1. fluorinated monoclinic HfO2(001), with 7.6 bridging F per nm², etch step *HfF2 + *O + HF(g) + H2O(g) → *HfF2-F + *O-H + H2O(g) (HF splitting its H-F bond over HfF2 and O, with H2O as the proton's relay), 1.06 nm² cell: rev-vdW-DF2//r2SCAN+rVV10 (remark: not checked against measurements; no saddle was found; the barrier from the intact adsorbed state is unknown; the surface is metastable, as it has a lower form) maximum energy climb along the path through desorption, from any state to a later one 0.62 eV
2. theta-Al₂O₃, vacancy–vacancy defect pair (VAl–VO), charge 0, spin 1/2, on the Al site with 4 O at a mean 1.77 Å and the O site with 3 Al at a mean 1.83 Å, about Cs symmetry, nucleus: Al with 4 O at 1.73 to 1.80 Å, 3.37 Å from the atom with the most spin, mean of 2 alike: hybrid DFT (HSE06) ²⁷Al C_Q 7.82 MHz, η_Q 0.47, ∫(ρ↑ − ρ↓) dV over the atom's Voronoi cell 0.000 electrons
3. third intermediate in the aqueous cleavage of the Si-O bond of SiF3-OSiH3 (a cluster model of SiO2) by OH⁻ with N(CH3)4⁺, 3 further explicit waters, etchant at 1 mol/L, its parts already together, associative path; at this point: adduct: ωB97M-V/SMD//B3LYP-D4 Wiberg bond index of the Si–O bond to the leaving group 0.31, intrinsic atomic orbital partial charge on the central silicon atom 1.93 e, IAO-derived partial atomic charge on the O being displaced -0.84 e
4. bare TiN(100), reaction [C5HF6O2]* + Ru(EtCp)2 → EtCp* + [C5HF6O2]Ru(EtCp)* (Ru(EtCp)2 = bis(ethylcyclopentadienyl)ruthenium) at a full inhibitor layer of hexafluoroacetylacetone (enol) (bound by Hhfac → C5HO2F6* + ½ H2; 2.8 per nm²), 1.78 nm² cell, gas at 10 Pa: transition-state theory on optB88-vdW//r2SCAN+rVV10 (remark: not checked against measurements; from a constrained structure, not a true saddle; its electronic state is in doubt; with estimated vibrations) log10 of the first-order rate constant for reaction of the adsorbed species, in s⁻¹, at 250 °C -69.0
5. a-InGaO (In:Ga = 1:1), O atom (bonded to 2 In and 1 Ga; 2.99 Å from the defect) at an O vacancy (charge +2; the missing O was bonded to 1 In and 2 Ga; nearest metals Ga at 1.7 Å, Ga at 1.8 Å, In at 2.1 Å, Ga at 3.0 Å and Ga at 3.2 Å): LAK on r2SCAN geometries (remark: such values missed their lab check; a learned potential made the glass) oxygen-17 quadrupolar coupling C_Q 4.79 MHz
6. Th3P4-type La₃Se₄, r2SCAN structure: r2SCAN + spin-orbit coupling + Boltzmann transport with a constant mean free path (remark: not checked against measurements; without dispersion, so weakly bound layers or chains may lie too far apart) orbital MR (B ⊥ I, Bλ = 100 T nm, three-axis average) 0.75 %, orbital MR (B ⊥ I, Bλ = 1000 T nm, three-axis average) 21 %, ordinary (orbital) longitudinal magnetoresistance averaged over three axes at a field–mean-free-path product of 100 T nm 0.51 %, ordinary (orbital) longitudinal magnetoresistance averaged over three axes at a field–mean-free-path product of 1000 T nm 11 %
7. Cu (111), bare, MoO2Cl2 adsorbed on a full inhibitor layer of 3-hexyne (bound by hexyne → C6H9* + ½ H2; 2.7 per nm²), less one molecule per cell,, 1.48 nm² cell, gas at 10 Pa: transition-state theory on r2SCAN+rVV10 (remark: not checked against measurements; with estimated vibrations) log10(equilibrium coverage) of the molecularly adsorbed species at 400 °C, as a fraction of sites and with reactions neglected -1.0
8. beta-Si₃N₄, Hf on the Si site (HfSi), neutral, 1e20 defects/cm³, averaged over directions: r2SCAN + T-matrix and Boltzmann transport (remark: this method missed its lab check; this method makes the pure crystal's conductivity far too high) phonon thermal conductivity at 300 K with mean free paths limited to 20 nm by boundary scattering 16.8 W m⁻¹ K⁻¹, phonon thermal conductivity at 300 K with mean free paths limited to 100 nm by boundary scattering 28.6 W m⁻¹ K⁻¹, phonon thermal conductivity at 300 K with mean free paths limited to 1000 nm by boundary scattering 38.9 W m⁻¹ K⁻¹